Crystal & Case & Theory & Remark & Result \\
\hline
W(110) (clean surface) & reaction HfCl4 → HfCl3* + Cl* at a full inhibitor layer of butanethiol (bound by BuSH → C4H9* + S* + ½ H2; 2.7 per nm²), less one molecule per cell,, 1.48 nm² supercell, gas pressure 10 Pa & transition-state theory on optB88-vdW//r²SCAN+rVV10 & not checked against measurements; an unconfirmed saddle; with estimated vibrations & log₁₀ of the net reaction rate per surface site (s⁻¹) at 150 °C, side reactions ignored 4.1; log₁₀ of the net reaction rate per surface site (s⁻¹) at 250 °C, side reactions ignored 3.8; log₁₀ of the net reaction rate per surface site (s⁻¹) at 350 °C, side reactions ignored 3.3 \\
a-SiO$_{2}$ with a surface OH coverage of 4.1 per nm² & reaction O-[C3H9Si]* + Mo(NMe2)4 → O-Mo(NMe2)3* + [C3H9Si]NMe2 (Mo(NMe2)4 = tetrakis(dimethylamido)molybdenum) at a full inhibitor layer of (dimethylamino)trimethylsilane (bound by SiMe3(NMe2) + H* → SiC3H9* + C2H7N; 2.8 per nm²), less one molecule per cell,, 1.45 nm² supercell, gas pressure 10 Pa & transition-state theory on rev-vdW-DF2//r²SCAN+rVV10 & not checked against measurements; from a constrained structure, not a true saddle; one patch of a glass that a learned potential made; the separated products may be too high; the slab has a lower form; with estimated vibrations & log₁₀ of the net reaction rate per surface site (s⁻¹) at 150 °C, side reactions ignored -28.9; log₁₀ of the net reaction rate per surface site (s⁻¹) at 250 °C, side reactions ignored -24.3; log₁₀ of the net reaction rate per surface site (s⁻¹) at 350 °C, side reactions ignored -21.2 \\
a-Al$_{2}$O$_{3}$ with a surface OH coverage of 7.2 per nm² & reaction O-H* + Ru(EtCp)2 → O-Ru(EtCp)* + EtCpH (Ru(EtCp)2 = bis(ethylcyclopentadienyl)ruthenium) at a full inhibitor layer of butylphosphonic acid (bound by BuPO3H2 + OH* → PC4H10O3* + H2O; 5.4 per nm²), 1.11 nm² supercell, gas pressure 10 Pa & transition-state theory on r²SCAN+rVV10 & not checked against measurements; from a constrained structure, not a true saddle; one patch of a glass that a learned potential made; the final products' energy is unknown; the reference layer relaxed to a lower form; the slab has a lower form; with estimated vibrations & log₁₀ of the net reaction rate per surface site (s⁻¹) at 150 °C, side reactions ignored -140.8; log₁₀ of the net reaction rate per surface site (s⁻¹) at 250 °C, side reactions ignored -114.3; log₁₀ of the net reaction rate per surface site (s⁻¹) at 350 °C, side reactions ignored -96.4 \\
amorphous Si$_{3}$N$_{4}$, surface groups: 4.3 NH$_{2}$/nm² + 4.3 NH/nm² & reaction N-H* + MoO2(acac)2 → N-MoO2(acac)* + Hacac (MoO2(acac)2 = bis(acetylacetonato)dioxomolybdenum), 2.33 nm² supercell, gas pressure 10 Pa & transition-state theory on HSE06-D3(BJ)//r²SCAN+rVV10 & r2SCAN+rVV10 missed its lab check on sticking probabilities; a lower path may exist; its edge-sharing tetrahedra may be unusually reactive; one patch of a glass that a learned potential made; the slab has a lower form & log₁₀ of the net reaction rate per surface site (s⁻¹) at 150 °C, side reactions ignored 4.1; log₁₀ of the net reaction rate per surface site (s⁻¹) at 250 °C, side reactions ignored 3.7; log₁₀ of the net reaction rate per surface site (s⁻¹) at 350 °C, side reactions ignored 2.8; log₁₀ of the net reaction rate per surface site (s⁻¹) at 450 °C, side reactions ignored 2.0 \\
Ru(0001) (clean surface) & reaction [C4H9S]* + Hf(NO3)4 → NO3* + [C4H9S]Hf(NO3)3 at a full inhibitor layer of butanethiol (bound by BuSH → C4H9S* + ½ H2; 5.7 per nm²), 1.57 nm² supercell, gas pressure 10 Pa & transition-state theory on r²SCAN+rVV10 & not checked against measurements; from a constrained structure, not a true saddle; the adsorbed precursor is ionized, so this holds only at about one per cell; the final products' energy is unknown; with estimated vibrations & log₁₀ of the net reaction rate per surface site (s⁻¹) at 150 °C, side reactions ignored -39.9; log₁₀ of the net reaction rate per surface site (s⁻¹) at 250 °C, side reactions ignored -32.7; log₁₀ of the net reaction rate per surface site (s⁻¹) at 350 °C, side reactions ignored -27.7 \\
amorphous HfO2 with 6.7 OH per nm² & reaction O-H* + HfCp(NMe2)3 → O-Hf(C5H5)(NMe2)2* + HNMe2 (HfCp(NMe2)3 = (cyclopentadienyl)tris(dimethylamido)hafnium) at a full inhibitor layer of aniline (bound by aniline + OH* → C6H6N* + H2O; 4.2 per nm²), 1.19 nm² cell, gas at 10 Pa & transition-state theory on ωB97M-V//r²SCAN+rVV10 & not checked against measurements; a spectator ligand has slipped on or left its metal; a surface atom is drawn up, over an unknown barrier; an unconfirmed saddle; one patch of a glass that a learned potential made; with estimated vibrations & log₁₀ of the net reaction rate per surface site (s⁻¹) at 150 °C, side reactions ignored -25.6; log₁₀ of the net reaction rate per surface site (s⁻¹) at 250 °C, side reactions ignored -22.1; log₁₀ of the net reaction rate per surface site (s⁻¹) at 350 °C, side reactions ignored -19.7 \\
Mo(110) (clean surface) & reaction GaMe3 → GaMe2* + Me* (GaMe3 = trimethylgallium) at a full inhibitor layer of butanethiol (bound by BuSH → C4H9S* + ½ H2; 5.9 per nm²), less one molecule per cell,, 1.54 nm² supercell, gas pressure 10 Pa & transition-state theory on optB88-vdW//r²SCAN+rVV10 & not checked against measurements; from a constrained structure, not a true saddle; the product can fall back, so it assumes a further step that takes 1 s; the top may be a constrained point on the way into the layer; with estimated vibrations & log₁₀ of the net reaction rate per surface site (s⁻¹) at 150 °C, side reactions ignored -6.0; log₁₀ of the net reaction rate per surface site (s⁻¹) at 250 °C, side reactions ignored -7.6; log₁₀ of the net reaction rate per surface site (s⁻¹) at 350 °C, side reactions ignored -8.7 \\
clean TiN(100) & reaction WF6 → WF6* (between the inhibitors) at a full inhibitor layer of acetylacetone (enol) (bound by Hacac → C5H7O2* + ½ H2; 3.4 per nm²), less one molecule per cell,, 1.78 nm² supercell, gas pressure 10 Pa & transition-state theory on r²SCAN+rVV10 & not checked against measurements; from a constrained structure, not a true saddle; its electronic state is in doubt; the adsorbed precursor is ionized, so this holds only at about one per cell; the product can fall back, so it assumes a further step that takes 1 s; the top may be a constrained point on the way into the layer; with estimated vibrations & log₁₀ of the net reaction rate per surface site (s⁻¹) at 250 °C, side reactions ignored 4.1; log₁₀ of the net reaction rate per surface site (s⁻¹) at 400 °C, side reactions ignored 4.1; log₁₀ of the net reaction rate per surface site (s⁻¹) at 550 °C, side reactions ignored 3.2 \\